monoclinic ordered Sc$_{0.6}$In$_{0.4}$N [C2/m, monoclinic] by SevenNet-0 (machine-learned potential) => volume 12.1 Å³ per atom
sinoite (Si$_{2}$N$_{2}$O), (010) surface, 11.1 Å film by PBEsol => calculated band gap 3.05 eV
trigonal ordered Cd$_{0.25}$Zn$_{0.75}$S$_{0.5}$Se$_{0.5}$ [P3m1, trigonal], V$_\text{Se}^{×}$ (next to 3 Cd and 1 Zn), 32-atom cell by HSE06@PBE => calculated widest gap near the Fermi level 2.350 eV, calculated gap between filled and empty levels 2.350 eV
Si2GeSn [P3m1], (11-20) surface, 8.1 Å film, hydrogen-capped by PBE => ionization potential 4.44 eV
Cd3Hg3S3TeSe2 [P31m], (10-10) surface, 19.3 Å film by PBE => electron affinity 4.91 eV
tetragonal ordered Zr$_{0.75}$Ti$_{0.25}$O$_{2}$ [I-42m, tetragonal] by PW91 (remark: doubtful: it includes the strain energy of another functional's geometry) => energy of formation -3.35 eV per atom
hexagonal TaP (11-20) [P-6m2, hexagonal], 8.2 Å film by r²SCAN (remark: doubtful: it includes the strain energy of another functional's geometry) => surface energy 2.71 J/m²
trigonal PdNiAl$_{3}$ [P3m1, trigonal] by revPBE (remark: doubtful: it includes the strain energy of another functional's geometry) => energy of formation -0.62 eV per atom